MoH2Cp2 adsorbed on Mo(110) precovered with 1.1 (Cp) per nm², 1.75 nm² cell; RPBE//rev-vdW-DF2 (remark: the same calculation in rev-vdW-DF2 missed its lab check on clean surfaces; an adsorbate's ring lies on the surface, and has nearly left its metal; it may split as it lands; an adsorbed state may be short-lived); change in adsorption energy from the clean surface (positive if weaker): 0.53 eV